First-principles data

When ZrRhAl2 (space group P4/mmm) is calculated with SCAN, the volume is 16.3 Å³ per atom.

When P$_2$SSe$_2$ (space group R$\bar{3}$m) is calculated with LDA, the calculated band gap is 0.17 eV.